Q: What does LAK on r²SCAN geometries give for an O atom (bonded to 2 In and 1 Ga at 1.83 to 2.19 Å) in amorphous indium-gallium oxide (2:1 In:Ga) (defect-free, quenched sample 3) (remark: such values missed their lab check; a learned potential made the glass)?
A: The ¹⁷O QCC (C_Q) is 4.92 MHz.

Task: estimate the harmonic transition-state theory on rev-vdW-DF2 result for the reaction Ru(acac)2(CO)2* → Ru(CH3C(O)CC(CH3)O)(acac)(CO)2* + H* on Al-terminated RuAl(100) precovered with 1.9 CH3CH(CH2)CH3 per nm² (1.61 nm² cell, acac: acetylacetonate) (remark: this method missed its lab check on clean surfaces' barriers; any barrier to entering the layer is left out; may be too fast, as any rise to the separated fragments isn't counted).
Answer: log10(reaction probability per collision from the gas) at 300 °C, site blocking by the layer ignored 0.0

Task: estimate the DFT-r2SCAN result for O on F's site next to a vacancy of F in CaF2 (Fm-3m) (charge -1, C2v symmetry, local vibrational mode: the 3rd highest of 3) (remark: may lie within the host's longitudinal optical band).
Answer: harmonic wavenumber shift Δν on substituting ¹⁸O for ¹⁶O at the defect's oxygen site -11.9 cm^-1

Task: estimate the PBEsol ΔSCF on HSE06 geometries result for an N atom (bonded to 1 Al at 1.90 Å and 3 Ga at 1.95 to 2.00 Å; 3.1 Å from the defect's centre; 6.1 Å into the Al0.25Ga0.75N from the interface at the Ga face (0001) of GaN) at an N vacancy (charge 0; spin moment 1 μB; 6.1 Å into the Al0.25Ga0.75N from the interface at the Ga face (0001) of GaN) in a stack of coherently strained Al<sub>0.25</sub>Ga<sub>0.75</sub>N on GaN(0001) (remark: atoms' shifts narrowly missed their lab check; one small model of the interface; the alloy is an ordered stand-in; includes this model's interface dipole).
Answer: N 1s binding energy shift due to initial-state effects, relative to the line averaged over the GaN interior before the defect is introduced -0.09 eV and core-hole screening term in the nitrogen 1s photoemission shift from the mean line inside the GaN before the defect is introduced -0.03 eV